DFT results

Within r2SCAN meta-GGA, FeRuSi2 [Pmma] is found to have a formation energy of -0.4 eV/atom. monoclinic Bi4La2O9 [C2] was studied in r2SCAN meta-GGA, where its elastic constant (C11) equals 121 GPa, its elastic constant (C12) equals 49.6 GPa, its elastic constant (C13) equals 58.6 GPa, its elastic constant (C22) equals 118 GPa, its elastic constant (C23) equals 69.7 GPa and its elastic constant (C33) equals 140 GPa. tetragonal Ge5PY8 [I-4] was studied in r2SCAN meta-GGA, where its interband ε2 (0.5 eV) equals 17, its interband ε2 (0.75 eV) equals 16, its interband ε2 (1 eV) equals 16, its interband ε2 (1.25 eV) equals 25, its interband ε2 (1.5 eV) equals 22 and its interband ε2 (2 eV) equals 15. Within r²SCAN+U shifted to the HSE06 gap, MgVP4O12 [C2/c] is found to have a refractive index at long wavelengths of 1.61, an electronic permittivity of 2.60, a refractive index at 589 nm of 1.62, a birefringence at long wavelengths of 0.031, a birefringence at 589 nm of 0.033 and a Abbe number of 73. Within r2SCAN meta-GGA, tetragonal Cl2EuF2Sr [P4mm] is found to have an energy above hull of 0.0 meV/atom, a cohesive energy of 4.94 eV/atom and a density of 4.92 g/cm³. tetragonal Ag15InMg4 [P4/mmm] was studied in r2SCAN meta-GGA, where its interband ε2 (3 eV) equals 5.7 and its interband ε2 (5 eV) equals 3.2. LuI3 [R-3] was studied in r²SCAN+rVV10, where its quadrupole coupling size (I) equals 307 MHz and its highest NQR line (I) equals 91.6 MHz. Within HSE06 hybrid DFT, orthorhombic H4SiTe [Amm2] is found to have a computed band gap of 3.3 eV. Within r2SCAN meta-GGA, orthorhombic CuPdTi [Pnma] is found to have a mean interband ε2 from 800 to 2500 nm of 26. orthorhombic EuIn4Pd [Cmcm] was studied in r2SCAN meta-GGA, where its electrons per atom (filled shells, Eu 5d) equals 1.8, its band centre from the Fermi level (filled shells, Eu 5d) equals -2.64 eV, its electrons per atom (filled shells, Eu 4f) equals 6.8, its band centre from the Fermi level (filled shells, Eu 4f) equals -0.43 eV, its electrons per atom (filled shells, Pd 4d) equals 9.3 and its band centre from the Fermi level (filled shells, Pd 4d) equals -3.42 eV. Within r2SCAN meta-GGA, orthorhombic B3Hf2 [Cmcm] is found to have an electrons per atom (filled shells, Hf 5d) of 3.0, a band centre from the Fermi level (filled shells, Hf 5d) of -2.94 eV, an electrons per atom (filled shells, B 2p) of 2.5 and a band centre from the Fermi level (filled shells, B 2p) of -4.29 eV. tetragonal BrFRa [P4/nmm] was studied in r²SCAN+rVV10, where its field gradient Vzz (Ra) equals 7.33 ×10²¹ V/m², its field gradient's asymmetry (Ra) equals 0.00, its field gradient Vzz (Br) equals -1.42 ×10²¹ V/m², its field gradient's asymmetry (Br) equals 0.00, its quadrupole coupling size (Br) equals 10.6 MHz and its highest NQR line (Br) equals 5.31 MHz.